Calculated properties

Formula & Case & Theory & Remark & Result \\
\hline
OH-terminated amorphous InGaZnO4 (6.9 OH nm⁻²) & band of the Zn-O stretch of O bonded to Ga, In and Zn (mixed with the In-O stretch of O bonded to Ga, In and Zn; skeletal bend at Ga bonded to five O; one mode per cell) at the reacting site before the step O-H* + O-ZnEt* → (O)2Zn* + C2H6 (earlier: ZnEt2 binds at O-H and loses Et as C2H6), supercell cross-section 1.2 nm² & rev-vdW-DF2 & not checked against measurements; one small patch, and a learned potential made the glass & out-of-plane IR intensity per cell 79 km/mol \\
β-Si3N4(0001) with surface densities of 6.0 nm⁻² for NH2 and 6.0 nm⁻² for NH & band of the antisymmetric deformation of CH3 bonded to C (mixed with the antisymmetric deformation of CH3 bonded to N; 3 modes per cell) at the reacting site before the step N-Hf(NH2)(NEtMe)2* + NH3 → N-Hf(NH2)2(NEtMe)* + HNEtMe (earlier: Hf(NEtMe)4 binds at N-H and loses NEtMe as HNEtMe, then NH3 replaces the grafted group's NEtMe with NH2, releasing HNEtMe), supercell cross-section 1.5 nm² & DFT-PBEsol & not checked against measurements; rough, from few k-points & IR band intensity per simulation cell (sum over both field directions parallel to the surface) 4.3 km/mol \\
Si(001)-2×1 surface without adsorbates & band of the Si-N stretch of NH2 bonded to Si (one mode per cell) at the reacting site after the step NH3(g) → NH2* + H* (at the two atoms of one dimer (bare Si and bare Si)), supercell cross-section 2.4 nm² & DFT-PBEsol & not checked against measurements; the product may have lower forms; rough, from few k-points & IR band intensity per simulation cell (sum over both field directions parallel to the surface) 19 km/mol \\
α-cristobalite SiO2(101) with 4.9 single silanols per nm² & band of the O-H stretch of hydrogen-bonded OH bonded to Hf (one mode per cell) at the reacting site after the step O-Hf(C5H5)(NMe2)(OH)* + H2O → O-Hf(C5H5)(OH)2* + HNMe2 (earlier: HfCp(NMe2)3 binds at O-H and loses NMe2 as HNMe2, then H2O replaces the grafted group's NMe2 with OH, releasing HNMe2), 1.6 nm² cell & DFT-PBEsol & not checked against measurements; the product may have lower forms & out-of-plane IR intensity per cell 130 km/mol \\
bare Mo(110) & band of the antisymmetric deformation of CH3 bonded to Mo and Si (mixed with the umbrella of CH3 bonded to N; the higher in wavenumber of 2 such; 2 modes per cell) at the reacting site after the step SiMe3(NMe2) → SiMe3* + NMe2*, 1.1 nm² cell & DFT-PBEsol & not checked against measurements; the product may have lower forms & out-of-plane IR intensity per cell 2.0 km/mol \\
bare Ru(0001) & band of the skeletal bend at CH bonded to two C and Ru (mixed with the Ru-C stretch of CH bonded to two C and Ru; the lower in wavenumber of 2 such; 2 modes per cell) at the reacting site before the step C5H5* + H* → CpH (earlier: CpH dissociates at a bond to H), 1.0 nm² cell & DFT-PBEsol & not checked against measurements & out-of-plane IR intensity per cell 0.4 km/mol \\
OH-terminated monoclinic ZrO2(-111) (4.5 bridging OH nm⁻²) & band of the bend of OH bonded to Hf and Zr (mixed with the Hf-O stretch of OH bonded to Hf and Zr; the lower in wavenumber of 2 such; one mode per cell) at the reacting site after the step O-H* + HfCl4 → O-HfCl3* + HCl, supercell cross-section 1.3 nm² & rev-vdW-DF2 & not checked against measurements; the product may have lower forms & out-of-plane IR intensity per cell 8.5 km/mol \\
hydroxyl-covered (0001) face of alpha-Al2O3 with 15.3 bridged OH groups/nm² & band of the rock of CH3 bonded to Al (the 2nd highest in wavenumber of 3 such; 4 modes per cell) at the reacting site after the step O-SiMe3* + Al2Me6 → O-Al2Me5* + SiMe4 (earlier: SiMe3(NMe2) binds at O-H and loses NMe2 as HNMe2), supercell cross-section 1.4 nm² & r2SCAN+rVV10 & not checked against measurements; the product may have lower forms & out-of-plane IR intensity per cell 110 km/mol \\